{"formula": "C18H26Cl2N2", "sg": "No. 2", "xc": "r2SCAN+rVV10", "distance to the next valence band [eV]": 0.04}